H interstitial in amorphous In-Ga-Zn-O (In:Ga:Zn = 4:1:1) (174-atom sample no. 4) was studied in DFT (r2SCAN) (remark: a learned potential made the glass; not checked against measurements), where its mean ΔE over all O sites (reference: most stable form found), charge +1 equals 0.99 eV and its root-mean-square deviation of the site energy from its mean over all O sites, q = +1 equals 0.39 eV.